Calculated properties

Crystal  Symmetry  expt.  Theory  Formation energy [eV per atom]
tetragonal Ag2ZnSiTe4  I-4  -  HSE06+D3  -0.20
tetragonal intermetallic Sc2NbNi9  P4/mmm  -  r2SCAN  -0.35
monoclinic CoNi3Si4 (cobalt nickel silicide)  Pm  -  r2SCAN  -0.47
Mg3HfNi8  R3m  -  r2SCAN  -0.27
Tl-1212 TlSr2CaCu2O7  -  -  r2SCAN  -1.88
hexagonal Mn6Si2B  P-62m  -  r2SCAN  -0.31
FeCo3Al2  P4/mmm  -  r2SCAN  -0.42
cubic Rb3ScCl6 (rubidium scandium chloride)  Fm-3m  -  r2SCAN  -2.33
trigonal Sr2MgH6 (strontium magnesium hydride)  P-3m1  -  r2SCAN+rVV10  -0.57
orthorhombic HfGe2 (hafnium germanide)  Cmcm  -  r2SCAN  -0.48
monoclinic Mg2NbN3 (magnesium niobium nitride)  C2/c  -  r2SCAN  -1.24
marcasite-type FeP2  Pnnm  formation enthalpy -46 kcal/mol (298 K)  r2SCAN  -0.43
CsKTe3  Cmc21  -  HSE06  -0.81
orthorhombic AgInTeSe  I2_12_12_1  -  r2SCAN+rVV10  -0.40
triclinic ZrTi2O6 (zirconium titanium oxide)  P1  -  r2SCAN+U  -3.45
rhombohedral CsCa(NO2)3  R3  -  r2SCAN  -1.10